Computed values

formula  space group  system  theory  result  experimental value
Ti4TaV3C4  R3m  -  r²SCAN  cell length a 5.970 angstrom; lattice parameter c 14.44 angstrom; ρ 6.407 g/cm³; avg. NN distance r_NN 2.055 angstrom  -
Zn4Sn3GeN8  P1  at a pressure of 5 GPa  HSE06  cell length a 5.337 angstrom; cell length b 5.696 angstrom; lattice parameter c 6.602 angstrom; ρ 6.639 g/cm³; avg. NN distance r_NN 1.968 angstrom; minimum first-shell distance around Ge 1.853 angstrom  -
RaMgPH  P3m1  +1% biaxial strain in the (0001) plane  r²SCAN  cell length a 4.512 angstrom; lattice parameter c 5.254 angstrom; ρ 5.061 g/cm³; avg. NN distance r_NN 2.278 angstrom; minimum first-shell distance around Mg 1.906 angstrom; maximum first-shell Mg–neighbour separation r_max 1.906 angstrom  -
Ba2MgB2S6  C2/m  -  r²SCAN  cell length a 11.45 angstrom; cell length b 6.448 angstrom; lattice parameter c 7.674 angstrom; ρ 3.413 g/cm³; avg. NN distance r_NN 2.145 angstrom; lattice angle β of the conventional cell 118.3 °  -
Na3Ba3P2Sb  P-62m  -  r²SCAN  cell length a 8.116 angstrom; lattice parameter c 4.809 angstrom; ρ 4.024 g/cm³; avg. NN distance r_NN 3.201 angstrom; avg. distance from Ba to its 15 NNs 3.757 angstrom  -
YSbO3  R3m  at a pressure of 1.5 GPa  r²SCAN  cell length a 6.207 angstrom; lattice parameter c 7.786 angstrom; ρ 4.960 g/cm³; avg. NN distance r_NN 2.021 angstrom; mean bond length between the Y site and its 6 nearest neighbours 2.280 angstrom  -
Ta2NiAl3  P63/mmc  at a pressure of 10 GPa  r²SCAN  cell length a 5.001 angstrom; lattice parameter c 7.685 angstrom; ρ 10.01 g/cm³; avg. NN distance r_NN 2.539 angstrom; minimum first-shell distance around Ta 2.799 angstrom; maximum first-shell Ta–neighbour separation r_max 3.070 angstrom  -
Li5Pd  P-62m  -  r²SCAN  cell length a 4.951 angstrom; lattice parameter c 4.546 angstrom; ρ 2.429 g/cm³; avg. NN distance r_NN 2.714 angstrom  -
CsK2TlCl4  P2/m  -  r²SCAN  cell length a 7.924 angstrom; cell length b 4.573 angstrom; lattice parameter c 8.047 angstrom; ρ 3.358 g/cm³; avg. NN distance r_NN 3.188 angstrom; lattice angle β of the conventional cell 109.1 °  -
In3GaP3As  Amm2  -  r²SCAN  cell length a 4.136 angstrom; cell length b 8.256 angstrom; lattice parameter c 11.70 angstrom; ρ 4.836 g/cm³; avg. NN distance r_NN 2.472 angstrom  -
InGa5As5Sb  P3m1  -  r²SCAN  cell length a 4.101 angstrom; lattice parameter c 20.36 angstrom; ρ 5.372 g/cm³; avg. NN distance r_NN 2.488 angstrom  -
CsSbCl6  R-3  +2.4% biaxial strain in the (0001) plane  r²SCAN  cell length a 9.973 angstrom; lattice parameter c 8.934 angstrom; ρ 3.026 g/cm³; avg. NN distance r_NN 2.552 angstrom; minimum first-shell distance around Cl 2.397 angstrom; maximum first-shell Cl–neighbour separation r_max 2.397 angstrom  -
Ca4MgAg  P4/mmm  -  r²SCAN  cell length a 3.780 angstrom; lattice parameter c 13.85 angstrom; ρ 2.455 g/cm³; avg. NN distance r_NN 3.326 angstrom  -
Pb2GeSiO8  C2/m  -  r²SCAN  cell length a 9.278 angstrom; cell length b 6.153 angstrom; lattice parameter c 4.682 angstrom; ρ 7.992 g/cm³; avg. NN distance r_NN 1.872 angstrom; lattice angle β of the conventional cell 91.28 °  -
L10 TiAl  -  -  r²SCAN  cell length a 2.810 angstrom; lattice parameter c 4.067 angstrom; ρ 3.870 g/cm³; avg. NN distance r_NN 2.810 angstrom; avg. distance from Al to its 12 NNs 2.832 angstrom  TiAl (tetragonal P4/mmm): a = 2.831, c = 4.067 Å (phase in multiphase Ta-doped Ti-Al alloy, XRD Rietveld refinement); TiAl (γ, tetragonal, P4/mmm): density 3.84 g/cm³
NiPtPd8Bi2  C2/m  at a pressure of 6 GPa  r²SCAN  cell length a 9.241 angstrom; cell length b 8.447 angstrom; lattice parameter c 4.859 angstrom; ρ 13.56 g/cm³; avg. NN distance r_NN 2.755 angstrom; minimum first-shell distance around Ni 2.749 angstrom  -
SnSi5  I-4m2  -  r²SCAN  cell length a 3.970 angstrom; lattice parameter c 16.94 angstrom; ρ 3.223 g/cm³; avg. NN distance r_NN 2.408 angstrom; minimum first-shell distance around Sn 2.549 angstrom; maximum first-shell Sn–neighbour separation r_max 2.549 angstrom  -
InBi  P4/nmm  ε_biax = +0.8% in the (001) plane  PBEsol  cell length a 4.935 angstrom; lattice parameter c 4.819 angstrom; ρ 9.164 g/cm³; avg. NN distance r_NN 3.135 angstrom; minimum first-shell distance around In 3.135 angstrom; maximum first-shell In–neighbour separation r_max 3.796 angstrom  unstrained InBi (PbO type, P4/nmm): a = 5.012, c = 4.779 Å (neutron powder diffraction)
GaAs  P42/mnm  ε_biax = +3.6% in the (001) plane  HSE06  cell length a 7.192 angstrom; lattice parameter c 3.957 angstrom; ρ 4.694 g/cm³; avg. NN distance r_NN 2.475 angstrom; minimum first-shell distance around Ga 2.475 angstrom; maximum first-shell Ga–neighbour separation r_max 2.545 angstrom  unstrained GaAs (zincblende, F-43m): density 5.32 g/cm³ (300 K)
PbNb2O6  C2/m  -  HSE06  cell length a 10.01 angstrom; cell length b 3.854 angstrom; lattice parameter c 7.595 angstrom; ρ 6.070 g/cm³; avg. NN distance r_NN 1.935 angstrom; lattice angle β of the conventional cell 114.0 °  PbNb2O6 (phase not stated): density 6.6 g/cm³ (298 K)
Ti2ZnGe3  Amm2  ε_biax = +2% in the (100) plane  r²SCAN  cell length a 3.616 angstrom; cell length b 3.745 angstrom; lattice parameter c 14.25 angstrom; ρ 6.523 g/cm³; avg. NN distance r_NN 2.623 angstrom; minimum first-shell distance around Ti 2.630 angstrom  -
Sb2Se2Te  C2/m  -  r2SCAN+D3(BJ)  cell length a 7.128 angstrom; cell length b 4.110 angstrom; lattice parameter c 10.13 angstrom; ρ 6.090 g/cm³; avg. NN distance r_NN 2.872 angstrom; avg. distance from Te to its 6 NNs 3.142 angstrom  -
ScInAl2N4  R3m  -  r²SCAN  cell length a 3.061 angstrom; lattice parameter c 30.06 angstrom; ρ 5.510 g/cm³; avg. NN distance r_NN 2.138 angstrom; minimum first-shell distance around Sc 2.193 angstrom; maximum first-shell Sc–neighbour separation r_max 2.210 angstrom  -
ZrGa2Ge  I4/mmm  -  r²SCAN  cell length a 3.867 angstrom; lattice parameter c 9.273 angstrom; ρ 7.264 g/cm³; avg. NN distance r_NN 2.734 angstrom  -